Simulation summary

When a neutral N vacancy in Li2HfN2 in P-3m1 is calculated with r²SCAN with the RPA's correction, the energy of a vacancy of N with the RPA's correction is 4.77 eV.
We ran r²SCAN with the RPA's correction on a neutral N vacancy in AlTi7N8 in Fm-3m and found that its energy of a vacancy of N with the RPA's correction is 2.80 eV.